Calculated properties

Compound; Symmetry; Case; Theory; E_vac − EF [eV]
(110) cubic MgCu4In surface; F-43m; MgCu2In-terminated, with 2 Cu beneath; r2SCAN; 4.08
(101) monoclinic Mn3As2 surface; C2/m; terminated by a half layer of Mn, with a half layer of Mn, As, As, 2 Mn, a half layer of Mn, a half layer of Mn and As beneath; r2SCAN; 3.91
(10-11) hexagonal LaNi2Rh3 surface; P6/mmm; Ni-terminated, with Rh beneath; r2SCAN; 4.27
(101) tetragonal SnMoO4 surface; I4_1md; terminated by a half layer of O, with SnO2, O and Mo beneath; r2SCAN; 4.55
(061) orthorhombic Co3Al2B2 surface; Cmmm; B-terminated, with Co beneath; r2SCAN; 4.81
CaSi3; I4/mmm; (101) surface, ending in 2 Si over Ca; r2SCAN; 4.38
Ni3Ge2; Pmma; (100) surface, ending in NiGe2 over 2 Ni; r2SCAN; 4.43
La9AlSn2; P4/mmm; (001) surface, ending in LaSn over 2 La and LaAl; r2SCAN; 2.61
(10-10) trigonal MoNiP8 surface; P-31c; MoP4-terminated, with 2 P beneath; r2SCAN; 5.00
(112) tetragonal LaIr2B2C surface; I4/mmm; B-terminated, with LaIr2C beneath; r2SCAN; 4.04
(103) tetragonal CeIr2Si surface; I4_1/amd; Ce-terminated, with Ir, Ce and Si beneath; r2SCAN; 3.19
(111) cubic Ba2MgReO6 surface; Fm-3m; terminated by a half layer of Mg, with BaO3 beneath; r2SCAN; 1.82